Calculated properties

| formula | case | method | remark | ¹⁷O quadrupolar coupling constant C_Q [MHz] | EFG tensor asymmetry |
|---|---|---|---|---|---|
| amorphous In-Ga-Zn oxide (In:Ga:Zn = 2:1:1) | O atom (bonded to 3 In and 1 Ga; 2.55 Å from the defect) at interstitial H (charge +1; as a hydroxyl; nearest metals In at 2.4 Å, In at 2.5 Å, Ga at 2.6 Å, In at 2.8 Å and In at 3.0 Å) | DFT-r2SCAN | such values missed their lab check; a learned potential made the glass | 1.76 | 0.80 |